DFT results

## pyrite-type PdN2, neutral nitrogen self-interstitial, simulation box of 48 atoms
hybrid DFT (HSE06) results
calculated gap between filled and empty levels: 0.000 eV

## monoclinic Ga2S3 (Cc, No. 9), substitutional arsenic on the sulfur site (site 1 of 3), 1/24 substitution
B3PW91 results
calculated gap between filled and empty levels: 1.532 eV
net spin moment of the cell: 1 μB
largest spin moment on one atom: 0.378 μB

## Sn3Pb4S4Se3 (Cm, No. 8), neutral missing sulfur atom (site 4 of 4), simulation box of 42 atoms
DFT (r2SCAN) results
remark: doubtful: the cells may differ in a second way, such as a distortion that only some of them made, so their differences needn't come from the stated change
calculated gap between filled and empty levels: 0.165 eV

## Sc5Y3N8 (Cm, No. 8), neutral nitrogen self-interstitial, simulation box of 32 atoms
DFT (r2SCAN) results
calculated gap between filled and empty levels: 0.000 eV